DFT results

[DFT (r2SCAN)] monoclinic Sr3Ir2Ge4 in No. 12: volume = 24.4 A^3/atom
[DFT (r2SCAN)] TiNbSb in I4/mmm: volume = 19.6 A^3/atom
[r2SCAN+rVV10] triclinic Bi6CdS8I4 in No. 2: volume = 30.5 A^3/atom
[r2SCAN+rVV10] trigonal La6Co2Pd in No. 162: volume = 31.9 A^3/atom
[DFT (r2SCAN)] trigonal La2Au2SnSi in No. 156: volume = 25.2 A^3/atom
[DFT (r2SCAN)] Ag2GeSiS4 in Pmn21: volume = 21.8 A^3/atom
[DFT (r2SCAN)] orthorhombic Ca3IrIn in No. 69: volume = 26.7 A^3/atom
[DFT (r2SCAN)] NiRh2Se2 in Ibam: volume = 15.1 A^3/atom
[DFT (r2SCAN)] hexagonal Zr6CrSi2 in No. 189: volume = 19.9 A^3/atom
[DFT (r2SCAN)] tetragonal La2Pd4PtGe3 in No. 115: volume = 19.6 A^3/atom
[r2SCAN+U] trigonal TlPu2I6 in No. 162: volume = 47.9 A^3/atom
[DFT (r2SCAN)] cubic NpNi4Au in No. 216: volume = 13.9 A^3/atom
[DFT (r2SCAN)] tetragonal La2Ni4Si3P in No. 99: volume = 16.0 A^3/atom
[r2SCAN+U+rVV10] trigonal NiMn(OH)2Cl2 in No. 156: volume = 12.8 A^3/atom
[DFT (r2SCAN)] orthorhombic Pd3Au in No. 44: volume = 15.6 A^3/atom
[DFT (r2SCAN)] rhombohedral Ba2PuHfO6 in No. 148: volume = 15.6 A^3/atom
[DFT (r2SCAN)] monoclinic La2Cr2C3 in No. 12: volume = 15.2 A^3/atom
[DFT (r2SCAN)] cubic Am2Hf2O7 in No. 227: volume = 13.6 A^3/atom
[DFT (r2SCAN)] tetragonal W4Mo3 in No. 139: volume = 15.8 A^3/atom
[r2SCAN+rVV10] tetragonal ordered Cs0.8Rb0.2Br in No. 139: volume = 45.8 A^3/atom
[r2SCAN+rVV10] orthorhombic ScPoI in No. 59: volume = 34.8 A^3/atom
[DFT (r2SCAN)] monoclinic PbGdF5 in No. 15: volume = 14.4 A^3/atom
[r2SCAN+U] cubic Ba2PmUO6 in No. 225: volume = 17.6 A^3/atom
[DFT (r2SCAN)] La3BeTiS7 in P63: volume = 22.5 A^3/atom